Simulation summary

[r²SCAN] amorphous InGaZnO₄ quenched at 270 K/ps, Ga atom (neighbours O at 1.85, 1.91, 1.96 and 2.06 Å; H at 1.67 Å; nearest metal Zn at 3.05 Å; 1.67 Å from the defect) at interstitial H (charge -1; as H on metal; nearest metals Ga at 1.7 Å, In at 2.3 Å, Ga at 2.5 Å, Ga at 2.6 Å and Zn at 3.1 Å) (remark: not checked against measurements; a learned potential made the glass; usually not the lowest form at this charge; without the cell's charged background, about 0.2 eV higher per unit of positive charge; with the core hole its sign may differ): initial-state ΔBE(Ga 1s) vs. the Ga mean in the defect-free film = -0.39 eV, initial-state gallium 1s core-electron binding energy minus that of the same atom without the defect = -0.42 eV